Simulation summary

DFT (r2SCAN) gives a Ga atom (bonded to 4 O; to 5 O without the defect; 2.31 Å from the defect) at an O vacancy (charge 0; the missing O was bonded to 2 Ga and 3 Zn; nearest metals Zn at 1.7 Å, Ga at 1.7 Å, Ga at 2.3 Å, Zn at 2.4 Å and Zn at 2.5 Å) in low-density a-InGaZnO4 model with ρ = 5.53 g·cm⁻³ (remark: such values missed their lab check; a learned potential made the glass) a quadrupole coupling C_Q of ⁷¹Ga of -19.5 MHz and a field-gradient asymmetry η of 0.84.